Calculated properties

CoFe7 in Im-3m, +2% (001) biaxial strain, out-of-plane dimension fixed
functional: DFT-r2SCAN
average nearest-neighbour interatomic distance: 2.500 Å
minimum first-shell coordination distance d_min of Fe: 2.500 Å
largest Fe–ligand distance in the first coordination shell: 2.500 Å

VPt2Si3 in Pmc21, +2.4% biaxial strain in the (001) plane, other dimensions held
functional: DFT-r2SCAN
average nearest-neighbour interatomic distance: 2.453 Å
minimum first-shell coordination distance d_min of Si: 2.397 Å
largest Si–ligand distance in the first coordination shell: 3.053 Å

α-quartz silica, +2.4% (10-10) biaxial strain, out-of-plane dimension fixed
functional: DFT-PBE
average nearest-neighbour interatomic distance: 1.637 Å
minimum first-shell coordination distance d_min of Si: 1.636 Å
largest Si–ligand distance in the first coordination shell: 1.641 Å

InHF2 in P4/mmm, in the ScHF2 lattice
functional: DFT-PBEsol
average nearest-neighbour interatomic distance: 1.973 Å
mean distance d_avg of the 6 nearest atoms from the In site: 1.982 Å